Simulation summary

Task: estimate the rev-vdW-DF2//r2SCAN+rVV10 result for the reaction Hf(NMe2)4 → HfC8H24N4(H)* (in which the surface's O-H bond parts, with what it took from the surface in brackets; Hf(NMe2)4 = tetrakis(dimethylamido)hafnium) at a full inhibitor layer of benzotriazole (bound by benzotriazole + OH* → C6H4N3* + H2O; 4.2 per nm²) on amorphous HfO2 with 6.7 OH/nm² (lateral cell area: 1.19 nm²) (remark: not checked against measurements; a product has no bond to the surface, and might desorb; includes a rearrangement of the surface; one patch of a glass that a learned potential made; other bonds change too; the inhibitors move aside, over an unknown barrier).
Answer: adsorbed-product state energy with respect to the isolated reactants -0.78 eV